* MgZn7O8 (P3m1), -1.5% biaxial strain in the (0001) plane: PBEsol lowest q = 0 optical phonon frequency ν_opt (minus sign if imaginary) 85.22 cm^-1
* orthorhombic ScHf₄Ti (Amm2, #38): HSE06 calculated energy gap 0.0 eV
* tetragonal Ga₂AsBi (I4̄2d, #122): HSE06 volume 27 Å^3/atom
* tetragonal tungsten digermanide (WGe₂) (I4/mmm, #139), under uniaxial strain of +1.5% in the [100] direction, other dimensions fixed: BEEF-vdW N(E) within ~0.2 eV of EF 0.306 states/eV per atom, ⟨vF⟩ 4.360 10⁵ m/s, strain energy 3.172 meV per atom, uniaxial stress (tension positive) 4.511 GPa
* tetragonal Li₂InAlTe₄ (I4̄, #82): PBEsol K0 28 GPa
* triclinic AlBr₂I (P1̄, #2), at 2 GPa: PET-OMat-S+D3(BJ) (machine-learned potential) lowest q = 0 optical phonon frequency ν_opt (minus sign if imaginary) 43.10 cm^-1
* trigonal CaSnF₆ (P312, #149), at 8 GPa: HSE06 calculated energy gap 8.1 eV
* rhombohedral magnesium zirconate (MgZrO₃) (R3̄c, #167): r2SCAN E_form -3.3 eV atom⁻¹